Calculated properties

m-phase Hf$_{0.5}$Zr$_{0.5}$O$_{2}$ with P21/c symmetry, relaxed lattice parameters and positions (zero stress), one Hf$_{16}$Zr$_{16}$O$_{64}$ SQS, no configurational averaging by r2SCAN+rVV10 (remark: not checked against measurements) -> energy relative to the polar Pca21 phase -38.9 meV per formula unit
reaction Ru(dmbd)(CO)3* → Ru(dmbd)(CO)2* + CO* on Ru(0001) precovered with 0.6 dmbd per nm², 1.59 nm² cell, dmbd: 2,3-dimethylbutadiene by rev-vdW-DF2 -> Ru-C distance in the transition state (breaking bond) 2.53 Å, magnitude of the transition state's imaginary frequency (rigid slab) 81 cm-1, net Bader charge on the adsorbate in the transition state -1.32 e, zero-point correction to the forward barrier 0.03 eV